| compound | space group | system | method | remark | formation energy [eV/atom] |
|---|---|---|---|---|---|
| strontium zirconium tin oxide Sr2ZrSnO6 | P4/mmm | - | TPSS | doubtful: it includes the strain energy of another functional's geometry | -2.84 |
| lanthanum bismuth antimonide La4BiSb3 | Pm-3m | - | PBE+D3(BJ) | - | -1.23 |
| BiSbSeTe2 | P2_1/m | - | SCAN | doubtful: it includes the strain energy of another functional's geometry | -0.18 |
| tungsten trisulphide | P6/mmm | - | SevenNet-l3i5 (machine-learned potential) | doubtful: it includes the strain energy of another functional's geometry | 0.02 |
| ordered Mg0.5Zn0.5O | Cm | Cm ordering, 56% unlike pairs | DFT-PBEsol | - | -2.10 |
| Ga2PN | P-4m2 | - | DFT-PBE | - | -0.21 |
| A15 PbV3 | Pm-3n | - | DFT (r2SCAN) | - | 0.18 |
| BVCSn | P3m1 | - | PET-OMat-S (machine-learned potential) | - | 0.25 |
| calcium manganese molybdenum oxide Ca4Mn6MoO16 | Fmm2 | - | PBE+U | - | -2.35 |
| niobium zirconium nitride NbZr2N3 | P-3m1 | - | DFT-PBEsol | - | -1.72 |
| lithium nickel copper oxide Li2NiCuO4 | I-4m2 | - | DFT-PBEsol | - | -1.27 |
| lithium tantalum selenide Li5TaSe5 | C2/m | - | MACE-MPA-0 (machine-learned potential) | - | -1.01 |
| Tl2SiSe3 | P-1 | - | DFT-PBEsol | - | -0.41 |
| ordered Sn0.5Si0.5O2 | Pnc2 | - | DFT (r2SCAN) | doubtful: it includes the strain energy of another functional's geometry | -2.26 |
| ordered In0.5Ga0.5Se0.5Te0.5 | P4mm | - | optB86b-vdW | doubtful: it includes the strain energy of another functional's geometry | -0.09 |
| BaCaTi2O6 | Fm-3m | - | DFT (LDA) | - | -3.50 |